| compound | system | method | d(Si–Sn) at the TS (bond formed) [Å] | d(Cl–Si) at the TS (bond formed) [Å] | d(Si–Cl) at the TS (bond cleaved) [Å] | lower bound on the size of the imaginary frequency along the reaction coordinate at the TS [cm-1] |
|---|---|---|---|---|---|---|
| otherwise hydrogen-terminated Si(001) 2x1 surface | reaction SiH2Cl2(g) → SiH2Cl* + Cl* (dissociative adsorption; SiH2Cl goes to the Sn atom and Cl to the Si atom) at the two atoms of one dimer (bare Si and bare Sn), 2.36 nm² surface cell | r2SCAN+rVV10 | 2.93 | 2.25 | 2.36 | 134 |